Mg3Pt4Zn (I4/mmm); r2SCAN; lowest zone-centre optic mode frequency (negative when imaginary): 77.83 cm-1
lithium gallium telluride LiGaTe$_2$ (I4/mcm, no. 140); BEEF-vdW; lowest zone-centre optic mode frequency (negative when imaginary): -204.9 cm-1
barium calcium selenide BaCaSe$_2$ (P6$_3$/mmc, no. 194); HSE12+SOC; lowest zone-centre optic mode frequency (negative when imaginary): 52.24 cm-1
InGaZnO4 (R3m), -2% uniaxial strain along [0001]; r2SCAN; lowest zone-centre optic mode frequency (negative when imaginary): 90.99 cm-1; average lattice thermal conductivity at room temperature: 21.23 W/(m·K); lattice thermal conductivity perpendicular to the c axis at room temperature: 23.25 W/(m·K); isotopically pure lattice thermal conductivity κ$_{pure}$ at room temperature, averaged over x, y and z: 21.66 W/(m·K)
barium magnesium indium germanide BaMgIn$_2$Ge (Imm2, no. 44); HSE06; lowest zone-centre optic mode frequency (negative when imaginary): 10.06 cm-1
lead telluride PbTe$_2$ (I4/mcm, no. 140); PBEsol; lowest zone-centre optic mode frequency (negative when imaginary): -34.19 cm-1
Ga$_5$PAs$_4$ (I-4m2, no. 119), biaxially strained by +1.6% in the (001) plane, cell otherwise fixed; GFN1-xTB (tight binding); lowest zone-centre optic mode frequency (negative when imaginary): 51.97 cm-1
intermetallic Ca$_2$IrPt$_3$ (R-3m, no. 166); r2SCAN; lowest zone-centre optic mode frequency (negative when imaginary): 76.94 cm-1
intermetallic BaSrAgBi (F-43m, no. 216); r2SCAN; lowest zone-centre optic mode frequency (negative when imaginary): 52.66 cm-1
Sr$_2$H$_3$Br (P-3m1, no. 164), cell parameters taken from Ba$_2$H$_3$Br; PBEsol; lowest zone-centre optic mode frequency (negative when imaginary): 48.98 cm-1; mean high-frequency relative permittivity: 4.151; directionally averaged long-wavelength refractive index: 2.037
intermetallic Ir$_3$Co (Pm-3m, no. 221); PET-OMat-S (machine-learned potential); lowest zone-centre optic mode frequency (negative when imaginary): 106.4 cm-1
intermetallic ScHfIrPd (F-43m, no. 216); PBEsol; lowest zone-centre optic mode frequency (negative when imaginary): 92.09 cm-1; electron-phonon interaction constant lambda: 0.557; average distance an electron travels between collisions at room temperature: 4.717 nm
Cd3ZnSTe3 (R3m), -1.5% biaxial strain in the (11-20) plane; HSE06; lowest zone-centre optic mode frequency (negative when imaginary): 25.51 cm-1
LiBC (P-6m2, no. 187); r2SCAN; lowest zone-centre optic mode frequency (negative when imaginary): 342.6 cm-1
Mo3Rh (Fm-3m); HISS; lowest zone-centre optic mode frequency (negative when imaginary): -212.8 cm-1
Sb$_2$SnSe$_5$ (P1, no. 1), -2.4% biaxial strain parallel to (001); rVV10; lowest zone-centre optic mode frequency (negative when imaginary): 35.22 cm-1